Simulation summary

Task: estimate the DFT (r2SCAN) result for CaMg₈Pd₄ (space group #139).
Answer: mass density 4.39 g/cm³, energy relative to competing phases 29 meV atom⁻¹, E_coh per atom 2.96 eV/atom and Fermi-level density of states 0.39 per eV per atom

Q: What does r²SCAN, against HSE06's band edges give for Fe at an interstitial site in MgGa₂GeN₄ (space group #121)?
A: The position of the defect's donor level below E_CBM is 0.69 eV and the depth of the defect's deepest level from the nearer band edge is 1.64 eV.

Q: What does DFT (r2SCAN) give for Sc₂Mg₂N (space group #164) (remark: the magnetic order is undecided)?
A: The net magnetic moment μ is 0.18 Bohr magnetons per atom.

Task: estimate the DFT (r2SCAN) result for Lu₂ReIr₃ (space group #194).
Answer: transport spin polarization (negative if minority spins dominate) 0.00 %, minimum directional plasma frequency 2.69 eV, maximum plasma frequency over all directions 6.16 eV, ρλ 10.5 10⁻¹⁶ Ω m², resistivity times electron mean free path along the axis where the product is smallest 5.1 10⁻¹⁶ Ω m² and ρ × λ (worst-case axis) 22.3 10⁻¹⁶ Ω m²

Task: estimate the DFT (r2SCAN) result for AlZr4N3 (space group P63/mmc).
Answer: net magnetic moment μ 0.00 Bohr magnetons per atom

Task: estimate the r²SCAN+U result for SrPbTi₂O₆ (space group #38).
Answer: average volume per atom 12.4 Å3/atom

Q: What does r²SCAN+rVV10 give for a neutral Bi monovacancy in CaScBi (space group #139) (Bi-rich)?
A: The defect formation energy is 4.09 eV.

Task: estimate the r²SCAN, against HSE06's band edges result for Ag replacing Zn in Zn₂Mo₃O₈ (space group #186).
Answer: position of the defect's donor level below E_CBM 2.05 eV, acceptor CTL w.r.t. VBM 1.25 eV, depth of the defect's deepest level from the nearer band edge 1.25 eV, defect-related photoluminescence (PL) peak energy 1.30 eV and classical capture barrier 1.17 eV

Task: estimate the r²SCAN+rVV10 result for AuRu₁₁O₄₈ (space group #1).
Answer: mass density 3.87 g/cm³, energy relative to competing phases 190 meV atom⁻¹ and E_coh per atom 4.10 eV/atom

Task: estimate the RPBE result for the (001) surface of HfTaRe (space group P4/nmm).
Answer: *CO adsorption energy ΔE from RPBE -3.19 eV

Q: What does DFT (r2SCAN) give for a neutral N monovacancy in Ti₄CuN₂ (space group #166) (N-rich)?
A: The defect formation energy is 4.38 eV.

Task: estimate the DFT (r2SCAN) result for Y₂Ge (space group #189) (face: (1 0 0), rich: Ge).
Answer: minimum surface energy among (100) terminations at the Ge-rich end of the chemical potential range 1.08 J m-2 and work function of the most stable (100) termination in the Ge-rich limit 3.03 eV

Q: What does hybrid DFT (HSE06) give for AgCuCdSnSe4 (space group I-4)?
A: The calculated band gap E_g is 0.80 eV.

Q: What does hybrid DFT (HSE06) give for La₃Mo₄O₁₆F (space group #2)?
A: The calculated min. direct gap is 5.23 eV, the mass density is 4.77 g/cm³ and the energy relative to competing phases is 21 meV atom⁻¹.

Q: What does r²SCAN+U give for Al₂VO₄ (space group #74)?
A: The formation energy per atom is -2.99 eV/atom.

Q: What does DFT (r2SCAN) give for InNbS2 (space group P-6m2)?
A: The mass density is 5.41 g/cm³, the energy relative to competing phases is -17 meV atom⁻¹, the E_coh per atom is 4.73 eV/atom and the Fermi-level density of states is 0.38 per eV per atom.